Calculated properties

interstitial H near the interface of SiO2 on the polar faces of 4H-SiC (model 3), 1.2 Å into the amorphous SiO2 from interface 1, the Si face, (0001), of 4H-SiC against SiO2, bonded to 1 C at charge +1, bonded to 1 Si at charge -1 | r2SCAN meta-GGA (remark: one site in one model; the same calculation in HSE06 missed its lab check) | transition level above valence band of 4H-SiC (+1/0): 1.30 eV | transition level above valence band of 4H-SiC (0/-1): 2.26 eV